Computed values

crystal, symmetry, method, remark, maximum phonon frequency [cm-1]
La(SeO3)2, No. 15, r2SCAN, "has imaginary modes; may be too low, without LO-TO splitting", 821